First-principles data

- complex of AlH3 with SiH3Cl formed when AlH2Cl and SiH4 exchange ligands in the gas phase, S = 0: ωB97M-V//ωB97X-D3(BJ) (remark: not checked against measurements) ΔH_298 with respect to the isolated reactants 43.4 kJ/mol
- diamond-cubic Ge [Fd-3m], In on Ge's site next to a vacancy of Ge, net spin 1 μB at charge -2 and 0 μB at charge -3: hybrid DFT (HSE06) (remark: it has rearranged away from the named sites; depends on the cell's size; such barriers missed their lab check, and real ones can be far lower) classical barrier to electron trapping by the defect in charge state -2, from configuration-coordinate curves 0.28 eV, Marcus barrier height for electron trapping at the defect with charge -2 0.35 eV
- Cl-on-Mo substitution at the tetragonal-MoSi2(110)/α-quartz-SiO2(0001) coincidence interface, O-terminated on the SiO2 side, Γ = 1/1.59 atoms/nm², 9:7 interface supercell, twisted by 19°, SiO2 lattice strained 4.4% and 4%: DFT (r2SCAN) (remark: not checked against measurements; an idealized interface, with no sites tried inside the SiO2; the partner has distorted; a lower, rearranged form isn't counted; the conductor would break within itself first; the fracture surfaces are metastable; the bare oxygen-rich face may have a lower form) ΔE_FS of a substitutional solute, bulk MoSi2 site to MoSi2 fracture surface (negative if bound) -8.69 eV
- the gas-phase oxygen transfer NiCl2 + N2O → NiOCl2 + N2: ωB97X-D3(BJ) Hirshfeld partial charge on the Ni atom of the first reactant 0.41 e, r(N-O) for the reacting bond of reactant 2 1.18 angstrom, second-reactant Mayer bond order for the N–O bond that undergoes reaction 1.74, net atomic charge of the reacting N in reactant 2 by Hirshfeld partitioning 0.22 e
- Al(iPr-amd)Cl2 adsorbed on Al-terminated θ-CuAl2(001), iPr-amd: N,N'-diisopropylacetamidinate: detailed balance with unit sticking on r2SCAN+rVV10//rev-vdW-DF2 (remark: the same calculation in rev-vdW-DF2 missed its lab check on binding energies) common logarithm of the desorption rate coefficient k_des in s⁻¹ at 400 °C 10.6
- O3 adsorbed on Ru(0001) precovered with 1.3 dmbd per nm², 1.59 nm² cell, dmbd: 2,3-dimethylbutadiene: rev-vdW-DF2 (remark: this method missed its lab check on clean surfaces; includes a transfer of charge that depends on the cell, and is probably overstated; an adsorbed state may be short-lived; only a state on top of the layer, and a chemisorbed one may have been missed; it may split as it lands) ΔE_ads (negative for stable adsorption) -0.81 eV
- In(OH)2(H2O)-AsH2 + H2O2 reaction in water (In–As bond oxidation, cluster model of InAs), with 2 more explicit water molecules and 1 mol dm⁻³ etchant, oxidation in more than one step, not the most favourable route found: LC-ωPBE-D3(BJ)/SMD//B3LYP-D4 (remark: this method missed its lab check; the metal has fewer neighbors than in many solids, so may react far more easily than its film; the metal may hold too few waters; ωB97M-V's barriers on metals are below measured ones) Gibbs free energy barrier at 25 °C (largest rise from the reactants or any preceding minimum) 141.4 kJ/mol
- the reaction Si3H8* → SiH3SiH2SiH2* + H* on Si-terminated MnP-type RhSi(011) (axes b < a < c) precovered with 4.4 PF3 per nm², 1.58 nm² cell: r2SCAN+rVV10//rev-vdW-DF2 (remark: the same calculation in rev-vdW-DF2 missed its lab check on clean surfaces' barriers; it may split as it lands; the saddle has no imaginary mode on a rigid slab; the top lies below the separated reactants or products) activation energy from the adsorbed reactant -0.08 eV
- vacancy-compensated Lu-doped HfO2 in the antipolar Pbca structure, 6.25% Lu on cation sites, 1.56% V_O on O sites, Hf30Lu2O63 SQS supercell, one configuration, matched to the polar phase's (001) plane at -2% biaxial strain, own lowest-energy orientation: DFT-LDA (remark: not checked against measurements) film energy relative to the polar orthorhombic phase (Pca2_1) film -46.3 meV per formula unit
- wurtzite ZnO [P63mc], Ga on Zn's site next to a vacancy of Zn, in its lowest form at each charge: DD-r2SCAN (remark: not checked against measurements) relaxation volume ΔV_rel of the -1 charge state, Fermi energy at the valence band edge 0.0 Å3, relaxation volume of the defect with charge -1, electron chemical potential at the CBM -2.5 Å3, strain derivative of the defect formation energy, dE_f/dε, for biaxial tension in the (001) plane, q = -1, E_F at the VBM -14 meV/%, strain sensitivity of the charged-state formation energy at the VBM, q = -1, uniaxial tensile stress along [100], signed per unit tensile strain -4 meV/%
- (110) surface of aluminum, initially bare, with 1.1 oxygen atoms added per square nanometer, recoil ejection of Al from the surface, Al launched straight out along the surface normal, 6×Al-Al + 1×Al-O bonds, 0.43 Å under the highest atom, A = 0.90 nm², T = 0 K: r2SCAN molecular dynamics (remark: this method missed its lab check on differences between elements' cohesive energies; from the kinematics of one elastic head-on hit from behind, so not a sputtering threshold) minimum incident He ion energy to reach the recoil threshold 11.9 eV, minimum incident Ne ion energy to reach the recoil threshold 5.49 eV, minimum incident Ar ion energy to reach the recoil threshold 5.58 eV, minimum incident Kr ion energy to reach the recoil threshold 7.29 eV, minimum incident Xe ion energy to reach the recoil threshold 9.50 eV, electron beam energy at the knock-on threshold 62.3 keV
- iridium(IV) oxide [P4_2/mnm, #136], diffusion of interstitial boron: r2SCAN+rVV10 on rescaled r2SCAN geometries (remark: not checked against measurements) migration energy E_m along [001] excluding zero-point energy 1.56 eV, diffusion barrier along [001] with r2SCAN zero-point correction 1.52 eV
- hydroxylated α-Al2O3(0001), with 15.3 bridging OH per nm², reaction O-H* + Al(acac)3 → O-Al(acac)2* + Hacac (first ligand exchange), 1.37 nm² cell: HSE06-D3(BJ)//r2SCAN+rVV10 (remark: other bonds change too) theoretical thin-slab band gap with surface states for the product surface after any gaseous product has desorbed 4.29 eV, E_HOMO − E_vac of the slab after the reaction step with any gaseous product removed -5.99 eV, lowest unoccupied energy level of the product slab with respect to vacuum, without any gaseous by-product -1.70 eV
- BN [F-43m], C on B's site next to Mg on B's site, in its lowest form at each charge: hybrid DFT (HSE06) (remark: not checked against measurements) Ω_rel at q = 0 8.5 Å3, min. slope of formation energy vs. (001) biaxial tensile strain across orientational variants of the defect, charge 0 -361 meV/%, largest (most positive or least negative) strain derivative of the formation energy among defect orientations, (001) biaxial tension, q = 0 -319 meV/%, strain derivative of the defect formation energy for uniaxial stress along [110] (tensile strain positive), charge state 0, minimum over defect orientations -200 meV/%, highest slope of formation energy vs. tensile strain among defect orientations, uniaxial stress along [110], charge 0 -155 meV/%
- cubic yttrium sesquioxide, Si(Y)-N(O) associate, charge +1, C1 symmetry, local vibrational mode: the 3rd highest of 5, shared by the defect's Si and N: DFT (r2SCAN) (remark: its lab check passed, but had no case like this) harmonic vibrational frequency shift on substituting ³⁰Si for the defect's ²⁸Si -9.6 cm-1, harmonic wavenumber shift Δν for ¹⁵N-for-¹⁴N substitution at the defect's nitrogen atom -3.0 cm-1, change in harmonic vibrational frequency on ¹⁸O labelling of one ¹⁶O lying 1.69 Å from the Si of the defect -18.5 cm-1
- amorphous indium zinc oxide with an atomic In:Zn ratio of 5:1, O atom (bonded to 4 In; 3.49 Å from the defect) at an O vacancy holding one H (charge +1; as H on metal; the missing O was bonded to 3 In and 1 Zn; nearest metals In at 2.1 Å, In at 2.2 Å, In at 2.6 Å, Zn at 3.3 Å and In at 3.4 Å): HSE06 on r2SCAN geometries (remark: such values missed their lab check; a learned potential made the glass) ¹⁷O quadrupolar coupling constant C_Q 1.75 MHz
- gas-phase protolysis TaH3Cp2 + PH3 → TaH3(PH2)Cp + CpH: ωB97M-V//ωB97X-D3(BJ) (remark: this method missed its lab check on transition metals' reaction enthalpies) reaction enthalpy ΔH_r (298 K) 211.0 kJ/mol, molar Gibbs energy change on reaction at 100 °C and a pressure of 1 bar 192.7 kJ/mol, molar Gibbs energy change on reaction at 200 °C and a pressure of 1 bar 187.6 kJ/mol, molar Gibbs energy change on reaction at 300 °C and a pressure of 1 bar 182.5 kJ/mol, molar Gibbs energy change on reaction at 400 °C and a pressure of 1 bar 177.4 kJ/mol
- nickel monoaluminide [Pm-3m, #221], Mg randomly substituted for Al, Al-site fraction 12%, overall site fraction 6.1/100, no phonons, direction-averaged: r2SCAN + Kubo-Greenwood on PBEsol geometries residual (zero-temperature) resistivity 4.0 uOhm cm, residual resistivity per unit defect concentration 0.65 μΩ cm per % of sites
- hafnium zirconate [Pc, #7], La(Zr), net spin moment: 2 μB for charge +1, 1 μB for charge 0: DD-r2SCAN (remark: the same atoms are lower as another defect; the host also self-traps holes; such values missed their lab check) Franck-Condon photoionization energy for hole release from charge +1 2.29 eV
- niobium monophosphide [I4_1md, #109], free-standing (112) slab, 1.09 nm thick,, 10 atomic planes, asymmetric terminations, Nb-terminated upper surface with an ordered array of 3.4 Cl adatoms per nm², 300 K, current parallel to [1-10], site-projected within atomic spheres: DFT (r2SCAN) (remark: magnetic here, unlike the bulk, perhaps spuriously; functionals differ widely on its moments) ballistic conductance projected onto the Cl adsorbate, normalized to the total 0.9 %, layer-resolved ballistic conductance fraction (layer 1 from the top, Nb plane) 27.1 %, layer-resolved ballistic conductance fraction (layer 2 from the top, P plane) 1.8 %, layer-resolved ballistic conductance fraction (layer 3 from the top, Nb plane) 12.7 %, layer-resolved ballistic conductance fraction (layer 4 from the top, P plane) 0.8 %, layer-resolved ballistic conductance fraction (layer 5 from the top, Nb plane) 10.8 %
- rutile germanium(IV) oxide, V(O)-Ga(Ge) associate, charge 0, spin 1/2, about Cs symmetry, nucleus: O with 3 Ge at 1.87 to 1.93 Å, 1.93 Å from the atom with the most spin, mean of 2 alike: DD-PBE0 on HSE06 geometries (remark: this charge is never the stable one) ¹⁷O A_iso -73.1 MHz, A_dip(¹⁷O) (A∥ = A_iso + 2A_dip) -7.89 MHz, ¹⁷O quadrupolar coupling constant C_Q 7.90 MHz, N↑ − N↓ in the atom's Voronoi cell 0.058 electrons
- Ta2O5 etching by aqueous HF2⁻ plus NH4⁺ (cluster TaO(OH)2-OTaO(OH)2, Ta-O bond broken), pathway via initial coordination of the entering group to the metal, an alternative to the lowest one located, 3 additional explicit waters, preassembled etchant at 1 mol/L: PBE0-D3(BJ)/SMD//B3LYP-D4 (remark: this method missed its lab check; the vibrations don't confirm a saddle; the metal has fewer neighbors than in many solids, so may react far more easily than its film; the metal may hold too few waters; ωB97M-V's barriers on metals are below measured ones; forms with a further bridge, which can be much lower, were left out) Gibbs free energy barrier at 25 °C (largest rise from the reactants or any preceding minimum) 67.1 kJ/mol
- amorphous indium zinc oxide with an atomic In:Zn ratio of 2:1, O atom (bonded to 3 In and 1 Zn; 2.68 Å from the defect) at interstitial H (charge +1; as a hydroxyl; nearest metals In at 2.6 Å, In at 2.7 Å, In at 3.0 Å, In at 3.1 Å and In at 3.1 Å): HSE06 on r2SCAN geometries (remark: such values missed their lab check; a learned potential made the glass; includes a lasting rearrangement of the glass) ¹⁷O quadrupolar coupling constant C_Q 2.15 MHz
- gas-phase reaction of (η5-C5H5)Rh(η2-C2H4)2 with CH3SH to form Rh(C2H4)2(CH3S) and C5H6: PW6B95-D3(BJ)//ωB97X-D3(BJ) (remark: the same calculation in ωB97M-V missed its lab check on activation energies; the saddle lies below the separated products; part of the path wasn't followed, so the barrier may be higher) singlet TS enthalpy relative to isolated reactants (T = 298 K) 98.3 kJ/mol
- SiH2I on CH2CHCH2-covered, Si-terminated NiSi2(111) (CH2CHCH2 coverage 5.2 nm⁻²), cell cross-section 1.15 nm^2: r2SCAN+rVV10//rev-vdW-DF2 (remark: the same calculation in rev-vdW-DF2 missed its lab check on clean surfaces; the surface itself rearranges; the layer has a lower arrangement that the search missed; the search may have missed a lower arrangement of the layer) reaction energy to form it from the gases SiH4, HI and H2 -1.35 eV, shift in adsorption energy vs. the clean surface (positive if weaker) 0.34 eV
- C diffusion along the coincidence interface of Rh(111) with TiN(001), matched at 16:11 surface cells, rotated by 4.3°, TiN strained by 2.4% and -0.8%: RPBE (remark: the same calculation in r2SCAN missed its lab check; an idealized interface) ΔE for moving the solute from its most stable bulk Rh site to the segregation site (negative = downhill) -0.67 eV
- excess Re atom in non-crystalline W50Si20N30, starting positions at the largest voids, after relaxation, mean over sites: DFT (r2SCAN) (remark: not checked against measurements; a learned potential made the glass; an estimate, as the glass settled further at some sites) E_sol vs. bulk Re 0.87 eV
- hydroxylated monoclinic HfO2(-111) slab carrying 2.3 terminal OH groups, 2.3 bridging OH groups and 2.3 H2O molecules per square nanometer of surface, surface Hf atom (bonded to 7 O, and to F of the adsorbate; 2.4 Å below the adsorbate-free surface's top heavy atom) beside reacted XeF2 (split into Xe (with no bond to the surface) and 2 × F (on Hf)), surface coverage 0.76 nm⁻²: PBEsol ΔSCF on r2SCAN+rVV10 geometries (remark: its lab check passed, but had no case like this; its calibration, in a metal, may not carry over; other products may be lower; less sure for a transition metal in a compound) E_B(Hf 4f7/2) (adsorbate-free surface E_vac = 0, calibrated to one experimental line) 20.99 eV
- C [Fd-3m], Be on C's site next to a vacancy of C, net spin 1 μB at charge -1 and 2 μB at charge -2: DFT (r2SCAN) (remark: this method missed its lab check) transition level ε(−1/−2) measured from the VBM 2.32 eV, transition level ε(−1/−2) measured down from the CBM 2.04 eV
- N on O's site in amorphous In-Ga-Zn oxide (In:Ga:Zn = 2:3:1): DFT (r2SCAN) (remark: a learned potential made the glass; not checked against measurements, and a related check on crystals missed; a single hole may be bound too weakly) standard deviation of the ε(+1/0) transition level across defect sites 0.53 eV, width (standard deviation) of the distribution over sites of VBM-referenced (+1/0) transition levels 0.47 eV
- amorphous gallium zinc oxide with an atomic Ga:Zn ratio of 1:5, O atom (neighbours Zn at 1.96 Å (which has 4 O), Zn at 1.97 Å (3 O), Zn at 2.05 Å (4 O), Zn at 2.09 Å (4 O); 2.95 Å from the defect) at an O vacancy (charge 0; the missing O was bonded to 2 Ga and 1 Zn; nearest metals Ga at 1.6 Å, Ga at 1.8 Å, Zn at 2.5 Å, Zn at 3.0 Å and Zn at 3.4 Å): DFT (r2SCAN) (remark: such values missed their lab check; a learned potential made the glass; the sign means little, as η is near 1) ¹⁷O quadrupolar coupling constant C_Q -2.59 MHz, quadrupolar asymmetry 0.94
- aqueous-phase rupture of the Si–O linkage by H3PO4 in zirconium silicate modeled as the cluster SiF3-OZr(OH)3, extra explicit waters: 3, etchant: 1 M, mechanism: associative: r2SCAN-D4/SMD//B3LYP-D4 (remark: this method missed its lab check; includes the metal's uptake of water; the metal may hold too few waters; forms with a further bridge, which can be much lower, were left out) ΔG(separated reactants → reactant complex) at 25 °C -56.2 kJ/mol, G_rel of the 1st TS (forming Si–O bond, 25 °C, zero at separated reactants) -20.1 kJ/mol, free energy of intermediate 1 (adduct) at 25 °C with respect to the separated reactants -57.9 kJ/mol, ΔG‡ of TS2 (2 H transfers) measured from the separated reactants at 25 °C -26.5 kJ/mol, Gibbs free energy of the second intermediate (adduct) relative to the separated reactants at 25 °C -33.7 kJ/mol, ΔG(separated reactants → product complex) at 25 °C -5.2 kJ/mol